* Cs$_2$Rb$_2$OI$_2$ (space group I4/mmm): DFT (PBEsol) stiffness matrix element C44 1.61 GPa, highest Gamma-point phonon wavenumber of the calculated cell 240.0 cm-1, Poisson's ratio (Hill) 0.322, polycrystalline longitudinal sound velocity 2.107 km/s, transverse elastic wave velocity in the polycrystal 1.079 km/s, θ$_D$ from elastic constants 103.8 K
* nickel nitride (space group P$\bar{6}$m2): DFT (r2SCAN) K$_0$ 209 GPa
* Ta$_2$NbN$_3$ (space group Cm): PET-OMAD-S (machine-learned potential) Hill-averaged shear modulus G$_H$ 198.7 GPa, modulus of elasticity (Hill average) 491.1 GPa, Poisson's ratio (Hill) 0.236, polycrystalline longitudinal sound velocity 6.673 km/s, transverse elastic wave velocity in the polycrystal 3.923 km/s, θ$_D$ from elastic constants 588.4 K
* CdSn2I6 (space group C2/m), +0.5% uniaxial strain along [100]: r2SCAN+rVV10 E$_{strain}$ 0.033 meV atom⁻¹, uniaxial stress σ (positive in tension) 0.063 GPa
* yttrium pyrogermanate (space group C2/m), +2% biaxial strain parallel to (001), zero out-of-plane strain: hybrid DFT (HSE06) calculated smallest valence-to-conduction band gap at the same k-point 5.704 eV, E$_{strain}$ 10.45 meV atom⁻¹, avg. in-plane stress (+ = tension) 5.718 GPa
* lanthanum tantalate (space group Cmc2$_1$): RS-DDH+SOC calculated smallest valence-to-conduction band gap at the same k-point 5.428 eV
* Nb$_2$Mo$_2$CN$_3$ (space group P2/m): DFT (PBEsol) (remark: without LO-TO splitting) top zone-centre optical mode 718 cm-1
* Sc$_2$RuCd$_2$ (space group I4/mmm): DFT (r2SCAN) mass per unit volume 7.089 g/cm3, mean nearest-neighbor separation 2.845 Å, a 3.270 Å, unit-cell edge length c 18.21 Å, Cd-site bond length averaged over the 14 nearest neighbours 3.218 Å
* Cs$_2$CdZrO$_4$ (space group I$\bar{4}$): DFT (PBEsol) highest Gamma-point phonon wavenumber of the calculated cell 732.0 cm-1
* Mg$_2$NbN$_3$ (space group C2/c): DFT (r2SCAN) (remark: without LO-TO splitting) top zone-centre optical mode 795 cm-1
* Ti3Co2IrAl6 (space group Cmmm): DFT (PBEsol) (remark: doubtful: it relaxed to a cell whose proportions differ from the given one's by over 8%) K$_0$ 150 GPa
* BaSrPdAg (space group Amm2): DFT (PBEsol) E$_f$ -0.4 eV atom⁻¹
* ordered Cd$_{0.25}$Zn$_{0.75}$O (space group P$\bar{4}$m2), uniaxially strained by -1% along [001]: hybrid DFT (HSE06) lowest q = 0 optical phonon frequency ν$_{opt}$ (minus sign if imaginary) 73.24 cm-1
* CaAl2O4 (space group P21/m), +2.4% uniaxial strain along [100]: hybrid DFT (HSE06) calculated band gap 6.8 eV
* MnFe$_2$In (space group Fm$\bar{3}$m): DFT (PBEsol) (remark: not the ground state) DOS within ~0.2 eV of E$_F$ 1.472 states/eV per atom, average Fermi velocity 1.510 10⁵ m/s, spin polarization near E$_F$ -31.67 %, largest atomic spin magnetic moment 2.259 μ_B
* Pd5IrAg2 (space group P2/m): DFT (r2SCAN) Ir-site bond length averaged over the 12 nearest neighbours 2.755 Å